| Formula | Symmetry | Case | Method | Remark | Maximum zone-center phonon frequency (no LO-TO splitting) [cm⁻¹] |
|---|---|---|---|---|---|
| Ag3VTe4 | P-43m | -1% biaxial strain in the (110) plane | r2SCAN meta-GGA | without LO-TO splitting | 260 |